Calculated properties

1. Na2GeI4 [I4/mmm]: r²SCAN electron effective mass 0.14 m0